DFT results

When a Zr atom (bonded to 6 O at 1.91 to 2.21 Å; 3.2 Å into the amorphous ZrO2 from the electrode's outer plane) in a stack of amorphous ZrO2 sandwiched between TiN(001) electrodes with 5.2 additional O atoms/nm² is calculated with PBEsol ΔSCF on r2SCAN geometries (remark: atoms' shifts narrowly missed their lab check; one small model of the interface; the oxide's binding energies are probably too high), the Fermi-referenced Zr 3d binding energy of the solid minus the vacuum-referenced value for ZrF4 gas is -9.59 eV.